formula & space group & case & functional & remark & result \\
\hline
CrMoW2N4 & P-6m2 & - & optB88-vdW & - & density of states N(E) averaged over approximately EF ± 0.4 eV 0.562 states/eV per atom \\
HfSe4 & P4/mcc & - & HSE06 & - & mean atomic volume 24.6 Å³/atom \\
ZnZr2N & R-3m & Hf at the Zr position, sublattice concentration 1/14 & r2SCAN-L & - & density of states N(E) averaged over approximately EF ± 0.4 eV 0.468 states/eV per atom \\
Al2InN3 & Cm & - & LDA & - & computed band gap 1.78 eV \\
Ga6NiLa2 & Fm-3m & - & SevenNet-0 (machine-learned potential) & - & bulk modulus K 83 GPa \\
ordered Ba0.5Ca0.5Au & P4/mmm & (110) surface, 8.0 Å slab & AM05 & - & electron work function 1.92 eV \\
ZrUCsTe5 & Pmma & neutral Cs monovacancy, relative to the pure elements, supercell of 32 atoms & SevenNet-0 (machine-learned potential) & - & E_f 2.34 eV \\
Co4RhNb & F-43m & neutral H in an interstitial position, 24-atom simulation cell & HSE06 & - & density of states N(E) averaged over approximately EF ± 0.4 eV 0.317 states/eV per atom; spin polarization near EF -38.00 %; net magnetic moment of the simulation cell (spin only) 30.6 Bohr magnetons; maximum local spin moment 2.131 Bohr magnetons \\
Ba3HfTi2O9 & P-3m1 & neutral Ba vacancy (site 2 of 2), 30-atom cell & r2SCAN & doubtful: this method may have relaxed the cell to another structure than the given one & computed largest energy gap near the Fermi level 1.300 eV; computed E_gap (HOMO-LUMO) 0.371 eV \\
CrSc2C2 & C2/m & Lu at the Sc position (4-fold site), sublattice concentration 1/12 & HSE06 & - & energy of substitution 0.37 eV \\
Ti6NO & R-3 & neutral N monovacancy, relative to the pure elements, supercell of 32 atoms & r2SCAN+rVV10 & - & E_f 4.42 eV \\
Mg2ScPd2 & P-3m1 & (0001) surface, 11.0 Å film & r2SCAN+SOC & doubtful & density of states N(E) averaged over approximately EF ± 0.2 eV 0.560 states/eV per atom \\
Ni4Ru & I4/m & (110) surface, 11.9 Å slab & r2SCAN+rVV10 & - & E_surf 3.09 J m-2 \\
Pt2CoRh & R-3m & (11-20) surface, 9.4 Å slab & r2SCAN & doubtful & E_surf 2.16 J m-2 \\
PtTa2S6 & C2/m & sheet, 2 layers & r2SCAN+D3(BJ) & - & electron work function 5.65 eV \\
Sn2Au3Ge2 & C2/m & (001) surface, 18.7 Å slab & HSE06 & - & density of states N(E) averaged over approximately EF ± 0.2 eV 0.310 states/eV per atom \\
PbBPO5 & P3_121 & neutral O self-interstitial, relative to the pure elements, supercell of 24 atoms & PBEsol & - & E_f 1.37 eV \\
Cd5OS4 & I-4m2 & - & r2SCAN+D3(BJ) & - & mean atomic volume 22.8 Å³/atom \\
Pt5S5Se4Te & P3m1 & neutral Se vacancy (site 4 of 4), 45-atom cell & rVV10 & - & density of states N(E) averaged over approximately EF ± 0.4 eV 0.329 states/eV per atom \\
Ca2BaBr6 & P-31m & (11-20) surface, 14.7 Å slab & PBEsol & - & electron affinity 2.55 eV \\
Cu2Y2Te & P-6m2 & Mn at the Cu position (site 2 of 2), 25% Mn-doped & HSE06 & - & density of states N(E) averaged over approximately EF ± 0.4 eV 0.443 states/eV per atom; spin polarization near EF -7.58 %; maximum local spin moment 4.182 Bohr magnetons \\
MnS2O6F2 & P-3 & neutral F monovacancy, 33-atom simulation cell & rVV10 & doubtful: the result may have an error that comes from the set-up or the analysis & maximum local spin moment 4.023 Bohr magnetons \\
Y8MgS4 & C2/m & neutral C in an interstitial position, relative to the pure elements, supercell of 26 atoms & r2SCAN+D3(BJ) & - & E_f -1.17 eV \\
Ga4CuAu3Sr2 & C222 & - & r2SCAN+SOC & - & density of states N(E) averaged over approximately EF ± 0.4 eV 0.435 states/eV per atom \\
CuNiTa & P-6m2 & (11-20) surface, 4.1 Å slab & r2SCAN & - & density of states N(E) averaged over approximately EF ± 0.2 eV 0.932 states/eV per atom \\
Ta2Pd3 & I4/mmm & - & HSE06 & - & density of states N(E) averaged over approximately EF ± 0.4 eV 0.523 states/eV per atom \\
HgAg2GeS3Te & Cm & (010) surface, 12.0 Å slab & HISS & - & E_vac − E_VBM 6.62 eV \\
LaMg5Ba4 & P4/mmm & (110) surface, 8.9 Å slab & PBEsol & - & density of states N(E) averaged over approximately EF ± 0.2 eV 1.275 states/eV per atom \\
Sn2PtLa & P2_1/m & Al at the Sn position (site 1 of 3), sublattice concentration 1/16 & r2SCAN+SOC & - & density of states N(E) averaged over approximately EF ± 0.4 eV 0.359 states/eV per atom \\
SnIn4Mg7 & P-3m1 & neutral In monovacancy (site 1 of 2), relative to the pure elements, supercell of 48 atoms & PET-OMat-S (machine-learned potential) & - & E_f 0.81 eV \\
W5Ta4 & I4/mmm & - & PBEsol & - & E_form -0.08 eV/atom \\
Ga2MgSiAs4 & I-42m & (100) surface, 8.7 Å slab & PBEsol & - & electron work function 4.12 eV \\